DFT results

With scalar-relativistic LDA, we obtain for a neutral Ne atom interacting with a neutral Sr atom in vacuum (lowest electronic state found, relative to the separated-atom limit) (remark: not checked against measurements) an interaction energy (3 Å apart) of 0.026 eV, an interaction energy (3.25 Å apart) of -0.002 eV and an interaction energy (3.5 Å apart) of -0.017 eV. Calculations on an isolated pair of neutral K and Lu atoms (lowest electronic state found, relative to the separate atoms) with scalar-relativistic r2SCAN (remark: not checked against measurements) yield an interaction energy (1.3 Å apart) of 43.16 eV, an interaction energy (1.4 Å apart) of 30.35 eV, an interaction energy (1.5 Å apart) of 21.44 eV, an interaction energy (1.6 Å apart) of 15.29 eV, an interaction energy (1.8 Å apart) of 7.974 eV and an interaction energy (2 Å apart) of 4.211 eV. With scalar-relativistic ωB97M-V, we obtain for a neutral Hf atom interacting with a neutral Ta atom in vacuum (lowest electronic state found, relative to the separated-atom limit) (remark: not checked against measurements) an interaction energy (0.9 Å apart) of 433.8 eV and an interaction energy (1 Å apart) of 256.6 eV. With scalar-relativistic ωB97M-V, we obtain for a neutral H atom interacting with a neutral Sb atom in vacuum (lowest electronic state found, relative to the separated-atom limit) (remark: not checked against measurements) an interaction energy (0.25 Å apart) of 675.1 eV, an interaction energy (0.3 Å apart) of 456.3 eV, an interaction energy (0.35 Å apart) of 315.8 eV, an interaction energy (0.4 Å apart) of 223.7 eV, an interaction energy (0.45 Å apart) of 162.4 eV and an interaction energy (0.5 Å apart) of 120.7 eV. Calculations on a neutral Si atom interacting with a neutral S atom in vacuum (lowest electronic state found, relative to the separated-atom limit) with scalar-relativistic r2SCAN (remark: not checked against measurements) yield an interaction energy (0.4 Å apart) of 1099.3 eV, an interaction energy (0.45 Å apart) of 807.3 eV, an interaction energy (0.5 Å apart) of 594.6 eV, an interaction energy (0.6 Å apart) of 340.5 eV, an interaction energy (0.7 Å apart) of 208.8 eV and an interaction energy (0.8 Å apart) of 135.1 eV. Calculations on a neutral Al atom interacting with a neutral Rh atom in vacuum (lowest electronic state found, relative to the separated-atom limit) with scalar-relativistic CCSD(T) (remark: not checked against measurements) yield an interaction energy (1.8 Å apart) of -1.703 eV and an interaction energy (2 Å apart) of -2.956 eV. Calculations on an isolated pair of neutral S and Pt atoms (lowest electronic state found, relative to the separate atoms) with scalar-relativistic PBE0 (remark: not checked against measurements) yield an interaction energy (0.3 Å apart) of 7313.2 eV, an interaction energy (0.35 Å apart) of 4907.6 eV, an interaction energy (0.4 Å apart) of 3403.0 eV, an interaction energy (0.45 Å apart) of 2405.9 eV, an interaction energy (0.5 Å apart) of 1735.2 eV and an interaction energy (0.6 Å apart) of 962.1 eV. Calculations on a neutral Be atom interacting with a neutral I atom in vacuum (lowest electronic state found, relative to the separated-atom limit) with scalar-relativistic r2SCAN (remark: not checked against measurements) yield an interaction energy (0.45 Å apart) of 651.0 eV, an interaction energy (0.5 Å apart) of 494.7 eV, an interaction energy (0.6 Å apart) of 292.9 eV, an interaction energy (0.7 Å apart) of 178.7 eV, an interaction energy (0.8 Å apart) of 113.5 eV and an interaction energy (0.9 Å apart) of 74.94 eV. Calculations on an isolated pair of neutral Ti and Xe atoms (lowest electronic state found, relative to the separate atoms) with scalar-relativistic LDA (remark: not checked against measurements) yield an interaction energy (0.6 Å apart) of 1076.6 eV, an interaction energy (0.7 Å apart) of 636.8 eV, an interaction energy (0.8 Å apart) of 404.9 eV, an interaction energy (0.9 Å apart) of 269.5 eV, an interaction energy (1 Å apart) of 182.0 eV and an interaction energy (1.1 Å apart) of 122.2 eV. With scalar-relativistic MP2, we obtain for an isolated pair of neutral Fe and Sr atoms (lowest electronic state found, relative to the separate atoms) (remark: not checked against measurements; far from CCSD(T), as second order isn't enough) an interaction energy (1.2 Å apart) of 35.23 eV, an interaction energy (1.3 Å apart) of 19.35 eV, an interaction energy (1.4 Å apart) of 9.678 eV and an interaction energy (1.5 Å apart) of 7.616 eV. Calculations on a neutral Be atom interacting with a neutral N atom in vacuum (lowest electronic state found, relative to the separated-atom limit) with scalar-relativistic Hartree-Fock (remark: not checked against measurements) yield an interaction energy (0.25 Å apart) of 473.3 eV, an interaction energy (0.3 Å apart) of 314.5 eV, an interaction energy (0.35 Å apart) of 217.5 eV, an interaction energy (0.4 Å apart) of 156.3 eV, an interaction energy (0.45 Å apart) of 116.3 eV and an interaction energy (0.5 Å apart) of 89.33 eV. With scalar-relativistic LDA, we obtain for a neutral Ar atom interacting with a neutral Se atom in vacuum (lowest electronic state found, relative to the separated-atom limit) (remark: not checked against measurements) an interaction energy (3 Å apart) of -0.062 eV and an interaction energy (3.25 Å apart) of -0.076 eV. With scalar-relativistic Hartree-Fock, we obtain for a neutral Mg atom interacting with a neutral Ba atom in vacuum (lowest electronic state found, relative to the separated-atom limit) (remark: not checked against measurements) an interaction energy (1.8 Å apart) of 11.40 eV, an interaction energy (2 Å apart) of 6.835 eV, an interaction energy (2.2 Å apart) of 4.365 eV, an interaction energy (2.4 Å apart) of 2.935 eV, an interaction energy (2.6 Å apart) of 2.002 eV and an interaction energy (2.8 Å apart) of 1.270 eV. With scalar-relativistic PBE0, we obtain for a neutral Ge atom interacting with a neutral Xe atom in vacuum (lowest electronic state found, relative to the separated-atom limit) (remark: not checked against measurements) an interaction energy (0.7 Å apart) of 836.3 eV, an interaction energy (0.8 Å apart) of 509.7 eV, an interaction energy (0.9 Å apart) of 314.9 eV, an interaction energy (1 Å apart) of 201.2 eV, an interaction energy (1.1 Å apart) of 133.3 eV and an interaction energy (1.2 Å apart) of 90.74 eV. With scalar-relativistic PBE0, we obtain for a neutral Ne atom interacting with a neutral Si atom in vacuum (lowest electronic state found, relative to the separated-atom limit) (remark: not checked against measurements) an interaction energy (1.4 Å apart) of 5.039 eV, an interaction energy (1.5 Å apart) of 3.432 eV, an interaction energy (1.6 Å apart) of 2.377 eV, an interaction energy (1.8 Å apart) of 1.168 eV, an interaction energy (2 Å apart) of 0.571 eV and an interaction energy (2.2 Å apart) of 0.269 eV. With scalar-relativistic ωB97M-V, we obtain for an isolated pair of neutral Y and Ir atoms (lowest electronic state found, relative to the separate atoms) (remark: not checked against measurements; lacks spin-orbit coupling, which matters here) an interaction energy (1.1 Å apart) of 138.7 eV, an interaction energy (1.2 Å apart) of 83.77 eV, an interaction energy (1.3 Å apart) of 49.66 eV, an interaction energy (1.4 Å apart) of 28.27 eV, an interaction energy (1.5 Å apart) of 14.89 eV and an interaction energy (1.6 Å apart) of 6.604 eV. With scalar-relativistic MP2, we obtain for a neutral Zn atom interacting with a neutral Kr atom in vacuum (lowest electronic state found, relative to the separated-atom limit) (remark: not checked against measurements) an interaction energy (0.8 Å apart) of 317.4 eV, an interaction energy (0.9 Å apart) of 190.1 eV, an interaction energy (1 Å apart) of 119.4 eV, an interaction energy (1.1 Å apart) of 77.61 eV, an interaction energy (1.2 Å apart) of 51.57 eV and an interaction energy (1.3 Å apart) of 34.71 eV. Calculations on an isolated pair of neutral P and Rb atoms (lowest electronic state found, relative to the separate atoms) with scalar-relativistic CCSD(T) (remark: not checked against measurements) yield an interaction energy (0.5 Å apart) of 1134.6 eV, an interaction energy (0.6 Å apart) of 638.0 eV, an interaction energy (0.7 Å apart) of 389.9 eV, an interaction energy (0.8 Å apart) of 256.3 eV, an interaction energy (0.9 Å apart) of 175.2 eV and an interaction energy (1 Å apart) of 119.3 eV. Calculations on a neutral Cl atom interacting with a neutral Ge atom in vacuum (lowest electronic state found, relative to the separated-atom limit) with scalar-relativistic MP2 (remark: not checked against measurements) yield an interaction energy (1.5 Å apart) of 5.959 eV, an interaction energy (1.6 Å apart) of 1.866 eV, an interaction energy (1.8 Å apart) of -2.343 eV and an interaction energy (2 Å apart) of -3.792 eV. Calculations on an isolated pair of neutral Sc and Cs atoms (lowest electronic state found, relative to the separate atoms) with scalar-relativistic MP2 (remark: not checked against measurements) yield an interaction energy (2.6 Å apart) of 1.188 eV, an interaction energy (2.8 Å apart) of 0.863 eV and an interaction energy (3 Å apart) of 0.688 eV. Calculations on a neutral Mg atom interacting with a neutral Al atom in vacuum (lowest electronic state found, relative to the separated-atom limit) with scalar-relativistic PBE0 (remark: not checked against measurements) yield an interaction energy (0.35 Å apart) of 1038.8 eV, an interaction energy (0.4 Å apart) of 751.8 eV, an interaction energy (0.45 Å apart) of 567.6 eV, an interaction energy (0.5 Å apart) of 446.2 eV, an interaction energy (0.6 Å apart) of 281.6 eV and an interaction energy (0.7 Å apart) of 165.5 eV. Calculations on a neutral K atom interacting with a neutral Br atom in vacuum (lowest electronic state found, relative to the separated-atom limit) with scalar-relativistic r2SCAN (remark: not checked against measurements) yield an interaction energy (1.1 Å apart) of 85.52 eV, an interaction energy (1.2 Å apart) of 58.21 eV, an interaction energy (1.3 Å apart) of 40.47 eV, an interaction energy (1.4 Å apart) of 28.64 eV, an interaction energy (1.5 Å apart) of 20.28 eV and an interaction energy (1.6 Å apart) of 13.74 eV. Calculations on a neutral Br atom interacting with a neutral Sb atom in vacuum (lowest electronic state found, relative to the separated-atom limit) with scalar-relativistic PBE0 (remark: not checked against measurements) yield an interaction energy (2.2 Å apart) of -2.085 eV and an interaction energy (2.4 Å apart) of -2.776 eV. With scalar-relativistic r2SCAN, we obtain for a neutral Ba atom interacting with a neutral Re atom in vacuum (lowest electronic state found, relative to the separated-atom limit) (remark: not checked against measurements; lacks spin-orbit coupling, which matters here) an interaction energy (2 Å apart) of 1.229 eV, an interaction energy (2.2 Å apart) of -0.907 eV and an interaction energy (2.4 Å apart) of -1.589 eV.